Simulation summary

Crystal & Symmetry & Functional & Result \\
\hline
ScTlS2 & P63/mmc & r²SCAN+rVV10 & crystallographic density D_x 5.71 g/cm3; signed distance to the hull of all other phases (positive above) -41 meV/atom; E_coh per atom 4.79 eV per atom \\
Fe6Li3Ge4 & P6/mmm & r2SCAN meta-GGA & E_f -0.07 eV per atom \\
Eu2IF3 & P63/mmc & r²SCAN+rVV10 & magnetic moment 2.33 μB per atom \\
CdTl2GeTe4 & I-42m & r2SCAN meta-GGA & E_f -0.35 eV per atom \\